First-principles data

At the HSE level, AuAgIn in P4/nmm shows a calculated band gap of 0.00 eV.
At the vdW-DF level, cubic Li2S(110) surface (t_film = 16.0 Å) shows an ionization potential of 5.45 eV.
According to r²SCAN, neutral F at an interstitial site in monoclinic CaNbSi2O7 in C2 (33-atom simulation cell) has a largest shift of a host atom of 0.770 Å.
According to HSE, the (100) surface of InMnF3 in Ama2 (4.1 Å film) (remark: not the ground state) has a largest spin moment on one atom of 4.258 μB.
According to r²SCAN, the (110) surface of CrMnIrSi in F-43m (6.2 Å film) has a net magnetic moment of 1.68 μB per atom.
At the WC level, a (010) film of CaMg5Sn6 (thickness ≈ 14 Å, indexed as {110} in the underlying tetragonal cell, Zn substituted for the outermost Mg) shows a work function of 4.21 eV.
According to PET-OMAD-S (machine-learned potential), Na3BrI2 in I4/mmm (remark: without LO-TO splitting) has a highest zone-center phonon frequency of 158 cm⁻¹.
At the rVV10 level, a sheet of monoclinic BiTe2 in C2/m (N = 3 layers) shows an electron affinity of 4.23 eV.
At the GGA-PBEsol level, a (010) film of HfIn2 (approx. thickness 14 Å, Sn instead of the outermost In) shows a mean distance to the nearest neighbour of 3.002 Å, a height between the outermost atoms of 11.88 Å and a distance from a replaced site to the nearest atom of the rest of the film of 3.128 Å.
According to GGA-PBEsol, substitutional Sb on the Sn site (site 2 of 3) in trigonal Sn3Ge3Se5Te in P3m1 (sublattice concentration 1/9) has a calculated gap between filled and empty levels of 0.000 eV.
According to GGA-PBEsol, orthorhombic Mn5Fe(100) surface in Cmmm (t_film = 10.5 Å) (remark: doubtful: the cells may be in different spin or electronic states, so their differences needn't come from the stated change) has a net magnetic moment of 0.40 μB per atom.
At the GGA-PBEsol level, substitutional P on the C site in tetragonal Hf3Zr2CN4 in I4mm (sublattice concentration 1/5) shows a substitution energy of 1.54 eV.
According to r²SCAN, Ti3Ta2NbRu6 in P4mm has a density of states within about 0.4 eV of the Fermi level of 0.984 states/eV per atom.
According to GGA-PBEsol, orthorhombic V5Ni in Cmmm has an elastic Debye temperature of 433.8 K.
At the r²SCAN level, tetragonal Zr2AuAg(110) surface in P4mm (t_film = 7.4 Å) shows a density of states within about 0.2 eV of the Fermi level of 0.821 states/eV per atom.
According to OFR2, Ta substituting for Zr in Zr3Zn3N in Fd-3m (1 in 12) (remark: doubtful: it includes the strain energy of another functional's geometry) has a substitution energy of 0.84 eV.